DFT results

The reaction Te-O + NH3 → Te-NH2 + H-O of one molecule with one Te-O bond in TeO<sub>2</sub> (amorphous) (molecule alongside, prior to cleavage of one 1.95 Å bond chosen for its low-lying saddle point, between the attacked Te (bonded to 4 O) and the leaving O (bonded to 2 Te, angle at O 134°)) was studied in r2SCAN+rVV10 (remark: a learned potential made the glass), where its Bader charge on the attacked Te atom equals 2.35 e, its Bader charge of the leaving oxygen equals -1.20 e, its atoms-in-molecules (AIM) net charge of the molecule's nitrogen equals -1.26 e and its Bader charge q(H) of the transferred atom equals 0.52 e.